Within DFT-r2SCAN, an O atom (bonded to 2 In and 1 Ga; 2.77 Å from the defect) at an O vacancy holding one H (charge +1; as H on metal; the missing O was bonded to 3 Ga; nearest metals Ga at 2.0 Å, Ga at 2.1 Å, Ga at 2.2 Å, In at 3.5 Å and In at 3.7 Å) in amorphous In-Ga-O with In:Ga = 1:5 (remark: such values missed their lab check; a learned potential made the glass) is found to have a quadrupole coupling C_Q of ¹⁷O of 5.35 MHz and a field-gradient asymmetry η of 0.89.
Within LAK on r²SCAN geometries, an O atom (bonded to 2 Ga and 2 Zn; 3.85 Å from the defect) at interstitial H (charge -1; as a hydroxyl; nearest metals Zn at 2.3 Å, Zn at 2.5 Å, Zn at 2.5 Å, Zn at 2.6 Å and Ga at 2.9 Å) in a-In–Ga–Zn–O with cation ratio In:Ga:Zn = 1:1:4 (remark: such values missed their lab check; a learned potential made the glass; it may ionize in a larger cell; metals trap two of the electrons, and in HSE06 such forms are almost never as stable as charge +1; includes a lasting rearrangement of the glass; the sign means little, as η is near 1) is found to have a quadrupole coupling C_Q of ¹⁷O of 2.19 MHz.
Within DFT-r2SCAN, an O atom (bonded to 2 In and 1 Ga; 2.52 Å from the defect) at an O vacancy holding two H (charge 0; as two H on metals; the missing O was bonded to 1 In, 2 Ga and 1 Zn; nearest metals Ga at 2.0 Å, Ga at 2.2 Å, In at 2.3 Å, Zn at 2.8 Å and Ga at 3.4 Å) in amorphous In-Ga-Zn oxide (In:Ga:Zn = 2:3:1) (remark: such values missed their lab check; a learned potential made the glass) is found to have a quadrupole coupling C_Q of ¹⁷O of 3.37 MHz and a field-gradient asymmetry η of 0.47.
An O atom (bonded to 1 In and 3 Zn at 2.00 to 2.09 Å) in amorphous In-Zn-O with In:Zn = 2:1 (undefected host, quenched structure no. 7) was studied in LAK on r²SCAN geometries (remark: such values missed their lab check; a learned potential made the glass), where its quadrupole coupling C_Q of ¹⁷O equals 4.01 MHz.
An O atom (bonded to 4 Zn; 3.27 Å from the defect) at an O vacancy (charge 0; the missing O was bonded to 1 In, 1 Ga and 2 Zn; nearest metals Zn at 1.8 Å, In at 1.9 Å, Zn at 1.9 Å, Ga at 2.5 Å and Zn at 3.4 Å) in a-In–Ga–Zn–O with cation ratio In:Ga:Zn = 1:1:2 was studied in HSE06 on r²SCAN geometries (remark: such values missed their lab check; a learned potential made the glass), where its quadrupole coupling C_Q of ¹⁷O equals 3.26 MHz.
Within LAK on r²SCAN geometries, an O atom (bonded to 2 In and 1 Ga; to 3 In and 1 Ga without the defect; 1.56 Å from the defect) at interstitial H (charge -1; as a hydroxyl; nearest metals In at 2.5 Å, In at 2.5 Å, In at 2.5 Å, Ga at 2.9 Å and Ga at 3.1 Å) in amorphous In-Ga-O with In:Ga = 1:2 (remark: such values missed their lab check; a learned potential made the glass; metals trap two of the electrons, and in HSE06 such forms are almost never as stable as charge +1; includes a lasting rearrangement of the glass) is found to have a quadrupole coupling C_Q of ¹⁷O of 3.69 MHz.
An O atom (bonded to 3 In and 1 Zn; 3.50 Å from the defect) at an O vacancy with one H 2.0 Å away (charge -1; as H on metal; the missing O was bonded to 1 In, 1 Ga and 1 Zn; the metals nearest to the vacant site are Zn at 1.6 Å, Ga at 1.7 Å, In at 2.3 Å, Zn at 3.4 Å and In at 3.4 Å) in a-In–Ga–Zn–O with cation ratio In:Ga:Zn = 5:1:6 was studied in LAK on r²SCAN geometries (remark: such values missed their lab check; a learned potential made the glass; it may ionize in a larger cell; metals trap two of the electrons, and in HSE06 such forms are almost never as stable as charge +1), where its quadrupole coupling C_Q of ¹⁷O equals -2.67 MHz.
Within LAK on r²SCAN geometries, an O atom (bonded to 2 In and 2 Zn; 2.81 Å from the defect) at an O vacancy with one H 3.4 Å away (charge -1; as H on metal; the missing O was bonded to 3 In and 1 Ga; the metals nearest to the vacant site are Ga at 1.5 Å, Zn at 1.9 Å, Ga at 2.2 Å, Zn at 3.2 Å and Ga at 3.3 Å) in InGaZnO4 in the amorphous phase (remark: such values missed their lab check; a learned potential made the glass; metals trap two of the electrons, and in HSE06 such forms are almost never as stable as charge +1) is found to have a quadrupole coupling C_Q of ¹⁷O of 3.65 MHz.
Within HSE06 on r²SCAN geometries, an O atom (bonded to 2 Ga and 2 Zn; 3.33 Å from the defect) at interstitial H (charge -1; as a hydroxyl; nearest metals Ga at 2.4 Å, Zn at 2.7 Å, Ga at 2.7 Å, Ga at 3.0 Å and Zn at 3.1 Å) in amorphous Ga-Zn oxide (Ga:Zn = 2:1) (remark: such values missed their lab check; a learned potential made the glass; metals trap two of the electrons) is found to have a quadrupole coupling C_Q of ¹⁷O of 2.35 MHz.
Within LAK on r²SCAN geometries, an O atom (bonded to 2 In and 2 Ga; 3.56 Å from the defect) at an O vacancy holding one H (charge -1; as H on metal; the missing O was bonded to 3 In and 1 Ga; nearest metals Ga at 1.7 Å, In at 2.0 Å, In at 2.4 Å, In at 2.7 Å and In at 2.9 Å) in amorphous In-Ga-O with In:Ga = 1:1 (remark: such values missed their lab check; a learned potential made the glass; the structure isn't a minimum in HSE06; it may ionize in a larger cell; metals trap two of the electrons, and in HSE06 such forms are almost never as stable as charge +1; the sign means little, as η is near 1) is found to have a quadrupole coupling C_Q of ¹⁷O of 1.86 MHz.
An O atom (bonded to 2 In and 2 Ga; 3.15 Å from the defect) at an O vacancy (charge 0; the missing O was bonded to 2 In and 1 Ga; nearest metals Ga at 1.5 Å, In at 1.9 Å, In at 2.4 Å, In at 3.2 Å and Ga at 3.3 Å) in amorphous In-Ga-O with In:Ga = 2:1 was studied in DFT-r2SCAN (remark: such values missed their lab check; a learned potential made the glass), where its quadrupole coupling C_Q of ¹⁷O equals 4.84 MHz and its field-gradient asymmetry η equals 0.74.
An O atom (bonded to 3 In; to 4 In without the defect; 2.95 Å from the defect) at an O vacancy holding one H (charge +1; as H on metal; the missing O was bonded to 1 In and 2 Zn; nearest metals Zn at 1.8 Å, Zn at 1.9 Å, In at 2.0 Å, In at 3.2 Å and In at 3.7 Å) in amorphous In-Zn oxide (In:Zn = 5:1) was studied in DFT-r2SCAN (remark: such values missed their lab check; a learned potential made the glass; the sign means little, as η is near 1), where its quadrupole coupling C_Q of ¹⁷O equals 3.41 MHz and its field-gradient asymmetry η equals 0.90.
Within LAK on r²SCAN geometries, an O atom (bonded to 4 In; 3.73 Å from the defect) at an O vacancy holding one H (charge +1; as H on metal; the missing O was bonded to 4 In; nearest metals In at 2.1 Å, In at 2.2 Å, In at 2.3 Å, In at 2.8 Å and In at 3.8 Å) in a-In–Ga–Zn–O with cation ratio In:Ga:Zn = 4:1:1 (remark: such values missed their lab check; a learned potential made the glass) is found to have a quadrupole coupling C_Q of ¹⁷O of -1.30 MHz.
An O atom (bonded to 3 In; 3.87 Å from the defect) at interstitial H (charge -1; as H on metal; nearest metals Zn at 1.7 Å, Zn at 1.8 Å, Ga at 3.1 Å, Zn at 3.1 Å and Ga at 3.2 Å) in amorphous In-Ga-Zn oxide (In:Ga:Zn = 3:2:1) was studied in HSE06 on r²SCAN geometries (remark: such values missed their lab check; a learned potential made the glass; usually not the lowest form at this charge), where its quadrupole coupling C_Q of ¹⁷O equals 6.05 MHz.
Within DFT-r2SCAN, an O atom (bonded to 3 In and 1 Ga; 3.72 Å from the defect) at an O vacancy holding two H (charge +2; as one H on metal and a hydroxyl; the missing O was bonded to 1 In and 2 Zn; nearest metals Zn at 1.9 Å, Zn at 2.0 Å, In at 2.1 Å, In at 3.3 Å and Ga at 3.4 Å) in a-In–Ga–Zn–O with cation ratio In:Ga:Zn = 3:1:2 (remark: such values missed their lab check; a learned potential made the glass) is found to have a quadrupole coupling C_Q of ¹⁷O of 1.66 MHz and a field-gradient asymmetry η of 0.32.
An O atom (bonded to 3 In; 3.67 Å from the defect) at an O vacancy (charge +2; the missing O was bonded to 3 In and 1 Ga; nearest metals Ga at 2.0 Å, In at 2.3 Å, In at 2.7 Å, In at 2.8 Å and In at 3.1 Å) in amorphous In-Ga oxide (In:Ga = 3:1) was studied in DFT-r2SCAN (remark: such values missed their lab check; a learned potential made the glass), where its quadrupole coupling C_Q of ¹⁷O equals 5.55 MHz and its field-gradient asymmetry η equals 0.20.
An O atom (bonded to 2 In and 2 Ga at 1.97 to 2.16 Å) in amorphous In-Ga-Zn oxide (In:Ga:Zn = 1:4:1) (defect-free, quenched sample 3) was studied in LAK on r²SCAN geometries (remark: such values missed their lab check; a learned potential made the glass), where its quadrupole coupling C_Q of ¹⁷O equals -2.55 MHz.
An O atom (neighbours Ga at 1.90 Å (which has 4 O), In at 2.15 Å (5 O), In at 2.32 Å (6 O), In at 2.32 Å (6 O); 2.04 Å from the defect) at an O vacancy (charge +2; the missing O was bonded to 2 In and 1 Ga; nearest metals Ga at 1.8 Å, In at 2.0 Å, In at 2.5 Å, In at 3.4 Å and Zn at 3.5 Å) in amorphous In-Ga-Zn oxide (In:Ga:Zn = 3:1:1) was studied in DFT-r2SCAN (remark: such values missed their lab check; a learned potential made the glass; includes a lasting rearrangement of the glass), where its quadrupole coupling C_Q of ¹⁷O equals -2.70 MHz and its field-gradient asymmetry η equals 0.35.
Within LAK on r²SCAN geometries, an O atom (of a hydroxyl; neighbours Zn at 1.91 Å (which has 4 O), Zn at 1.96 Å (4 O); H at 0.984 Å; 0.98 Å from the defect) at interstitial H (charge +1; as a hydroxyl; nearest metals Zn at 2.3 Å, Zn at 2.4 Å, Ga at 2.5 Å, Zn at 2.8 Å and Zn at 3.0 Å) in amorphous Ga-Zn-O with Ga:Zn = 1:2 (remark: such values missed their lab check; a learned potential made the glass) is found to have a quadrupole coupling C_Q of ¹⁷O of 6.61 MHz and a field-gradient asymmetry η of 0.47.
Within DFT-r2SCAN, an O atom (bonded to 4 In; 3.99 Å from the defect) at an O vacancy holding one H (charge +1; as H on metal; the missing O was bonded to 3 In and 1 Zn; nearest metals Zn at 1.9 Å, In at 2.1 Å, In at 2.2 Å, In at 2.8 Å and Zn at 3.0 Å) in a-In–Ga–Zn–O with cation ratio In:Ga:Zn = 5:1:3 (remark: such values missed their lab check; a learned potential made the glass) is found to have a quadrupole coupling C_Q of ¹⁷O of -2.54 MHz and a field-gradient asymmetry η of 0.77.
An O atom (bonded to 4 In; 3.98 Å from the defect) at an O vacancy holding two H (charge +2; as one H on metal and a hydroxyl; the missing O was bonded to 2 In and 2 Zn; nearest metals Zn at 1.9 Å, In at 2.1 Å, Zn at 2.6 Å, In at 3.0 Å and In at 3.6 Å) in amorphous In-Zn-O with In:Zn = 1:1 was studied in DFT-r2SCAN (remark: such values missed their lab check; a learned potential made the glass; the sign means little, as η is near 1), where its quadrupole coupling C_Q of ¹⁷O equals -1.39 MHz and its field-gradient asymmetry η equals 0.94.
Within LAK on r²SCAN geometries, an O atom (bonded to 4 Zn at 1.96 to 2.07 Å) in amorphous Ga-Zn oxide (Ga:Zn = 1:5) (defect-free, quenched sample 4) (remark: such values missed their lab check; a learned potential made the glass) is found to have a quadrupole coupling C_Q of ¹⁷O of 1.68 MHz.
An O atom (bonded to 3 In and 1 Zn at 2.05 to 2.40 Å) in a-In–Ga–Zn–O with cation ratio In:Ga:Zn = 10:1:1 (undefected host, quenched structure no. 6) was studied in LAK on r²SCAN geometries (remark: such values missed their lab check; a learned potential made the glass), where its quadrupole coupling C_Q of ¹⁷O equals -2.36 MHz.
Within r²SCAN with semicore states, an O atom (bonded to 2 Ga and 1 Zn at 1.82 to 2.09 Å) in a-In–Ga–Zn–O with cation ratio In:Ga:Zn = 2:1:3 (undefected host, quenched structure no. 7) (remark: such values missed their lab check; a learned potential made the glass) is found to have a quadrupole coupling C_Q of ¹⁷O of 5.50 MHz.